An O atom (of a hydroxyl; neighbours Ga at 1.93 Å (which has 4 O), Zn at 2.06 Å (4 O), In at 2.31 Å (6 O); H at 0.982 Å; 0.98 Å from the defect) at interstitial H (charge +1; as a hydroxyl; nearest metals Ga at 2.4 Å, Zn at 2.5 Å, Ga at 2.7 Å, Zn at 2.8 Å and In at 2.9 Å) in amorphous In-Ga-Zn oxide (In:Ga:Zn = 1:1:2) was studied in LAK with a full core hole on r²SCAN geometries (remark: such values missed their lab check; a learned potential made the glass), where its chemical shift of the O K absorption edge onset vs. the same atom with the defect absent equals 2.27 eV and its ΔE_centroid (O K-edge XAS, relative to the same atom without the defect) equals 0.98 eV.
Within r²SCAN with half a core hole, an O atom (neighbours Ga at 1.84 Å (which has 4 O), Ga at 1.89 Å (4 O), Ga at 1.95 Å (5 O); 2.71 Å from the defect) at an O vacancy (charge 0; the missing O was bonded to 3 Ga; nearest metals Ga at 1.5 Å, Ga at 1.8 Å, Ga at 2.4 Å, Ga at 2.9 Å and In at 3.6 Å) in amorphous In-Ga-O with In:Ga = 1:5 (remark: such values missed their lab check; a learned potential made the glass) is found to have a chemical shift of the O K absorption edge onset vs. the same atom with the defect absent of -0.02 eV and a ΔE_centroid (O K-edge XAS, relative to the same atom without the defect) of -0.27 eV.
An O atom (neighbours In at 2.11 Å (which has 5 O), In at 2.13 Å (6 O), In at 2.30 Å (5 O), In at 2.38 Å (6 O); 1.7 Å from the defect) at an O vacancy (charge +2; the missing O was bonded to 3 In; nearest metals In at 2.0 Å, In at 2.3 Å, In at 2.7 Å, In at 3.2 Å and In at 3.3 Å) in amorphous In-Zn-O with In:Zn = 5:1 was studied in r²SCAN with half a core hole (remark: such values missed their lab check; a learned potential made the glass), where its chemical shift of the O K absorption edge onset vs. the same atom with the defect absent equals -0.11 eV and its ΔE_centroid (O K-edge XAS, relative to the same atom without the defect) equals -0.86 eV.
An O atom (neighbours In at 2.06 Å (which has 4 O), In at 2.10 Å (5 O), In at 2.21 Å (6 O); 2.65 Å from the defect) at an O vacancy (charge +2; the missing O was bonded to 3 In; nearest metals In at 2.1 Å, In at 2.2 Å, In at 2.5 Å, In at 3.4 Å and In at 3.8 Å) in a-In₂O₃ was studied in r²SCAN with half a core hole (remark: such values missed their lab check; a learned potential made the glass), where its chemical shift of the O K absorption edge onset vs. the same atom with the defect absent equals -0.67 eV and its ΔE_centroid (O K-edge XAS, relative to the same atom without the defect) equals -0.01 eV.
An O atom (neighbours Ga at 1.87 Å (which has 4 O), Ga at 1.91 Å (4 O), Ga at 2.01 Å (5 O), Zn at 2.37 Å (4 O); 2.94 Å from the defect) at an O vacancy (charge 0; the missing O was bonded to 1 Ga and 2 Zn; nearest metals Ga at 1.5 Å, Zn at 1.5 Å, Zn at 1.9 Å, Ga at 3.0 Å and Zn at 3.3 Å) in amorphous Ga-Zn-O with Ga:Zn = 1:2 was studied in r²SCAN with a full core hole (remark: such values missed their lab check; a learned potential made the glass), where its chemical shift of the O K absorption edge onset vs. the same atom with the defect absent equals -0.28 eV and its ΔE_centroid (O K-edge XAS, relative to the same atom without the defect) equals -0.01 eV.
An O atom (neighbours Ga at 1.90 Å (which has 4 O), Zn at 1.95 Å (4 O), In at 2.18 Å (5 O), In at 2.36 Å (6 O); 2.63 Å from the defect) at an O vacancy (charge 0; the missing O was bonded to 1 In, 1 Ga and 2 Zn; nearest metals Ga at 1.5 Å, Zn at 1.5 Å, In at 2.2 Å, Zn at 2.5 Å and Zn at 3.6 Å) in amorphous InGaZnO4 (cooled at 3 K/ps) was studied in r²SCAN with a full core hole (remark: such values missed their lab check; a learned potential made the glass), where its chemical shift of the O K absorption edge onset vs. the same atom with the defect absent equals -0.33 eV and its ΔE_centroid (O K-edge XAS, relative to the same atom without the defect) equals -0.18 eV.
Within LAK with a full core hole on r²SCAN geometries, an O atom (of a hydroxyl; neighbours Ga at 1.94 Å (which has 5 O), In at 2.09 Å (5 O); H at 0.987 Å; 0.99 Å from the defect) at interstitial H (charge +1; as a hydroxyl; nearest metals Ga at 2.4 Å, Ga at 2.6 Å, In at 2.6 Å, Ga at 2.8 Å and Ga at 2.9 Å) in amorphous oxide with a metal composition of In:Ga:Zn = 1:4:1 (remark: such values missed their lab check; a learned potential made the glass; includes a lasting rearrangement of the glass) is found to have a chemical shift of the O K absorption edge onset vs. the same atom with the defect absent of 1.56 eV and a ΔE_centroid (O K-edge XAS, relative to the same atom without the defect) of 1.44 eV.
An O atom (neighbours Zn at 1.90 Å (which has 4 O), Zn at 1.91 Å (4 O), Zn at 1.92 Å (4 O); 2.16 Å from the defect) at an O vacancy (charge 0; the missing O was bonded to 2 In and 2 Zn; nearest metals Zn at 2.1 Å, Zn at 2.2 Å, In at 2.3 Å, In at 2.6 Å and Zn at 3.3 Å) in amorphous In-Zn oxide (In:Zn = 1:2) was studied in LAK with a full core hole on r²SCAN geometries (remark: such values missed their lab check; a learned potential made the glass), where its chemical shift of the O K absorption edge onset vs. the same atom with the defect absent equals -0.56 eV and its ΔE_centroid (O K-edge XAS, relative to the same atom without the defect) equals -0.14 eV.
A hydroxyl's O at interstitial H (charge +1) in amorphous In-Ga oxide (In:Ga = 1:1) was studied in r²SCAN with a full core hole (remark: such values missed their lab check; a learned potential made the glass; some sites include a lasting rearrangement of the glass), where its O K-edge XANES onset shift vs. the same atom without the defect (max of 32 sites) equals 2.60 eV, its spread (1 s.d.) of the X-ray absorption onset shift at the oxygen K edge among 32 sites equals 0.42 eV, its edge-onset shift of the O K-edge X-ray absorption, same atom with versus without the defect, mean over 5 sites bonded to 2 In equals 2.11 eV, its O K-edge XAS onset shift vs. the same atom without the defect (mean of the 9 sites with 2 In and 1 Ga nearest neighbors) equals 1.90 eV, its edge-onset shift of the O K-edge X-ray absorption, same atom with versus without the defect, mean over 5 sites bonded to 3 In equals 2.09 eV and its O K-edge XAS onset shift vs. the same atom without the defect (mean of the 9 sites with 1 In and 1 Ga nearest neighbors) equals 1.62 eV.
An O atom (of a hydroxyl; neighbours Ga at 1.89 Å (which has 5 O), In at 2.22 Å (6 O); H at 0.995 Å; 0.99 Å from the defect) at interstitial H (charge +1; as a hydroxyl; nearest metals Ga at 2.4 Å, Ga at 2.5 Å, In at 2.6 Å, In at 2.9 Å and In at 3.1 Å) in amorphous In-Ga-O with In:Ga = 1:2 was studied in r²SCAN with half a core hole (remark: such values missed their lab check; a learned potential made the glass), where its chemical shift of the O K absorption edge onset vs. the same atom with the defect absent equals 1.06 eV and its ΔE_centroid (O K-edge XAS, relative to the same atom without the defect) equals 1.54 eV.
An O atom (of a hydroxyl; neighbours Zn at 2.14 Å (which has 5 O), In at 2.18 Å (5 O), In at 2.36 Å (6 O), In at 2.50 Å (6 O); H at 0.978 Å; 0.98 Å from the defect) at interstitial H (charge +1; as a hydroxyl; nearest metals In at 2.3 Å, In at 2.5 Å, In at 2.6 Å, Zn at 2.7 Å and In at 2.8 Å) in amorphous In-Ga-Zn oxide (In:Ga:Zn = 3:2:1) was studied in r²SCAN with half a core hole (remark: such values missed their lab check; a learned potential made the glass), where its chemical shift of the O K absorption edge onset vs. the same atom with the defect absent equals 2.12 eV and its ΔE_centroid (O K-edge XAS, relative to the same atom without the defect) equals 1.37 eV.
Within r²SCAN with half a core hole, an O atom (of a hydroxyl; neighbours Ga at 1.87 Å (which has 4 O), Ga at 1.94 Å (5 O); H at 0.990 Å; 0.99 Å from the defect) at interstitial H (charge +1; as a hydroxyl; nearest metals Zn at 2.3 Å, Ga at 2.4 Å, Zn at 2.5 Å, Ga at 2.6 Å and Zn at 3.1 Å) in amorphous In-Ga-Zn oxide (In:Ga:Zn = 1:1:4) (remark: such values missed their lab check; a learned potential made the glass; includes a lasting rearrangement of the glass) is found to have a chemical shift of the O K absorption edge onset vs. the same atom with the defect absent of 1.77 eV and a ΔE_centroid (O K-edge XAS, relative to the same atom without the defect) of 1.25 eV.
Within r²SCAN with a full core hole, an O atom (neighbours Ga at 1.83 Å (which has 4 O), Zn at 1.85 Å (3 O), Zn at 2.01 Å (4 O); 2.59 Å from the defect) at an O vacancy (charge 0; the missing O was bonded to 2 Ga and 1 Zn; nearest metals Ga at 1.5 Å, Ga at 1.6 Å, Zn at 2.4 Å, Ga at 3.3 Å and Zn at 3.5 Å) in amorphous oxide with a metal composition of In:Ga:Zn = 1:3:6 (remark: such values missed their lab check; a learned potential made the glass) is found to have a chemical shift of the O K absorption edge onset vs. the same atom with the defect absent of -0.40 eV and a ΔE_centroid (O K-edge XAS, relative to the same atom without the defect) of -0.12 eV.
Within LAK with a full core hole on r²SCAN geometries, an O atom (of a hydroxyl; neighbours In at 2.15 Å (which has 6 O), In at 2.16 Å (6 O); H at 0.969 Å; 0.97 Å from the defect) at interstitial H (charge +1; as a hydroxyl; nearest metals In at 2.5 Å, In at 2.6 Å, In at 2.8 Å, Ga at 2.9 Å and In at 3.0 Å) in amorphous In-Ga-O with In:Ga = 2:1 (remark: such values missed their lab check; a learned potential made the glass; includes a lasting rearrangement of the glass) is found to have a chemical shift of the O K absorption edge onset vs. the same atom with the defect absent of 1.03 eV and a ΔE_centroid (O K-edge XAS, relative to the same atom without the defect) of 0.30 eV.
Within LAK with a full core hole on r²SCAN geometries, an O atom (neighbours Ga at 1.88 Å (which has 4 O), Zn at 1.96 Å (4 O), Zn at 2.09 Å (4 O), Zn at 2.18 Å (4 O); 2.66 Å from the defect) at an O vacancy (charge +2; the missing O was bonded to 1 Ga and 2 Zn; nearest metals Zn at 2.3 Å, Zn at 2.6 Å, Zn at 2.7 Å, Zn at 2.7 Å and Ga at 3.1 Å) in amorphous Ga-Zn-O with Ga:Zn = 1:5 (remark: such values missed their lab check; a learned potential made the glass; includes a lasting rearrangement of the glass) is found to have a chemical shift of the O K absorption edge onset vs. the same atom with the defect absent of -0.22 eV and a ΔE_centroid (O K-edge XAS, relative to the same atom without the defect) of 0.24 eV.
An O atom (neighbours Zn at 1.83 Å (which has 3 O), Zn at 1.97 Å (5 O), In at 2.04 Å (4 O); 2.59 Å from the defect) at an O vacancy (charge +2; the missing O was bonded to 1 In and 3 Zn; nearest metals Zn at 1.9 Å, Zn at 2.3 Å, Zn at 2.4 Å, In at 2.5 Å and In at 3.3 Å) in amorphous In-Zn-O with In:Zn = 2:1 was studied in r²SCAN with half a core hole (remark: such values missed their lab check; a learned potential made the glass), where its chemical shift of the O K absorption edge onset vs. the same atom with the defect absent equals 0.14 eV and its ΔE_centroid (O K-edge XAS, relative to the same atom without the defect) equals -0.30 eV.
Within LAK with a full core hole on r²SCAN geometries, an O atom (of a hydroxyl; neighbours Zn at 2.00 Å (which has 5 O), In at 2.24 Å (6 O), In at 2.32 Å (6 O); H at 0.990 Å; 0.99 Å from the defect) at interstitial H (charge +1; as a hydroxyl; nearest metals Zn at 2.5 Å, In at 2.8 Å, In at 2.9 Å, In at 3.0 Å and In at 3.0 Å) in amorphous oxide with a metal composition of In:Ga:Zn = 10:1:1 (remark: such values missed their lab check; a learned potential made the glass; the structure isn't a minimum in HSE06; includes a lasting rearrangement of the glass) is found to have a chemical shift of the O K absorption edge onset vs. the same atom with the defect absent of 2.22 eV and a ΔE_centroid (O K-edge XAS, relative to the same atom without the defect) of 1.12 eV.
Within r²SCAN with a full core hole, an O atom (neighbours Ga at 1.88 Å (which has 4 O), Zn at 1.99 Å (4 O), Zn at 2.08 Å (5 O), Zn at 2.20 Å (4 O); 2.79 Å from the defect) at an O vacancy (charge 0; the missing O was bonded to 2 In and 2 Zn; nearest metals Zn at 1.4 Å, In at 1.8 Å, Zn at 2.3 Å, In at 3.1 Å and Zn at 3.2 Å) in amorphous oxide with a metal composition of In:Ga:Zn = 1:3:2 (remark: such values missed their lab check; a learned potential made the glass) is found to have a chemical shift of the O K absorption edge onset vs. the same atom with the defect absent of 0.16 eV and a ΔE_centroid (O K-edge XAS, relative to the same atom without the defect) of 0.09 eV.
An O atom (neighbours Ga at 1.91 Å (which has 4 O), Zn at 1.92 Å (4 O), Zn at 1.98 Å (4 O), Zn at 2.17 Å (4 O); 3.84 Å from the defect) at an O vacancy (charge 0; the missing O was bonded to 2 Ga and 1 Zn; nearest metals Ga at 1.5 Å, Ga at 1.7 Å, Ga at 3.5 Å, Ga at 3.6 Å and Zn at 3.6 Å) in amorphous Ga-Zn-O with Ga:Zn = 1:1 was studied in r²SCAN with half a core hole (remark: such values missed their lab check; a learned potential made the glass; includes a lasting rearrangement of the glass), where its chemical shift of the O K absorption edge onset vs. the same atom with the defect absent equals 0.65 eV and its ΔE_centroid (O K-edge XAS, relative to the same atom without the defect) equals 0.11 eV.
Within LAK with a full core hole on r²SCAN geometries, an O atom (neighbours Ga at 1.88 Å (which has 5 O), Ga at 1.89 Å (4 O), Ga at 1.95 Å (4 O); 2.91 Å from the defect) at an O vacancy (charge 0; the missing O was bonded to 3 Ga; nearest metals Ga at 2.1 Å, Ga at 2.1 Å, Ga at 2.3 Å, Ga at 3.0 Å and Ga at 3.2 Å) in a-Ga₂O₃ (remark: such values missed their lab check; a learned potential made the glass) is found to have a chemical shift of the O K absorption edge onset vs. the same atom with the defect absent of -0.47 eV and a ΔE_centroid (O K-edge XAS, relative to the same atom without the defect) of -0.16 eV.
Within r²SCAN with half a core hole, an O atom (neighbours Ga at 1.84 Å (which has 4 O), Ga at 1.88 Å (4 O), Ga at 1.92 Å (5 O); 1.85 Å from the defect) at an O vacancy (charge +2; the missing O was bonded to 2 Ga and 1 Zn; nearest metals Ga at 1.9 Å, Ga at 2.2 Å, Zn at 2.5 Å, Ga at 3.4 Å and Ga at 3.5 Å) in amorphous Ga-Zn-O with Ga:Zn = 2:1 (remark: such values missed their lab check; a learned potential made the glass) is found to have a chemical shift of the O K absorption edge onset vs. the same atom with the defect absent of 0.37 eV and a ΔE_centroid (O K-edge XAS, relative to the same atom without the defect) of -0.06 eV.
Within r²SCAN with a full core hole, an O atom (neighbours Zn at 1.95 Å (which has 4 O), Zn at 2.12 Å (4 O), In at 2.19 Å (5 O), In at 2.35 Å (6 O); 2.2 Å from the defect) at an O vacancy (charge +2; the missing O was bonded to 1 In and 4 Zn; nearest metals Zn at 2.0 Å, Zn at 2.1 Å, Zn at 2.3 Å, In at 2.4 Å and Zn at 3.0 Å) in amorphous In-Zn-O with In:Zn = 1:3 (remark: such values missed their lab check; a learned potential made the glass; includes a lasting rearrangement of the glass) is found to have a chemical shift of the O K absorption edge onset vs. the same atom with the defect absent of 0.11 eV and a ΔE_centroid (O K-edge XAS, relative to the same atom without the defect) of 0.01 eV.
Within LAK with a full core hole on r²SCAN geometries, an O atom (neighbours In at 2.14 Å (which has 5 O), In at 2.20 Å (6 O), In at 2.26 Å (6 O), In at 2.27 Å (5 O); 3.6 Å from the defect) at an O vacancy (charge +2; the missing O was bonded to 3 In; nearest metals In at 2.3 Å, In at 2.4 Å, In at 2.8 Å, In at 3.6 Å and In at 3.6 Å) in amorphous oxide with a metal composition of In:Ga:Zn = 4:1:1 (remark: such values missed their lab check; a learned potential made the glass; includes a lasting rearrangement of the glass) is found to have a chemical shift of the O K absorption edge onset vs. the same atom with the defect absent of -0.53 eV and a ΔE_centroid (O K-edge XAS, relative to the same atom without the defect) of -0.19 eV.
An O atom (of a hydroxyl; neighbours Ga at 1.83 Å (which has 4 O), In at 2.18 Å (5 O); H at 0.986 Å; 0.99 Å from the defect) at interstitial H (charge +1; as a hydroxyl; nearest metals Ga at 2.3 Å, Ga at 2.5 Å, Zn at 2.6 Å, In at 2.7 Å and Zn at 3.2 Å) in amorphous oxide with a metal composition of In:Ga:Zn = 2:2:1 was studied in LAK with a full core hole on r²SCAN geometries (remark: such values missed their lab check; a learned potential made the glass), where its chemical shift of the O K absorption edge onset vs. the same atom with the defect absent equals 1.18 eV and its ΔE_centroid (O K-edge XAS, relative to the same atom without the defect) equals 0.85 eV.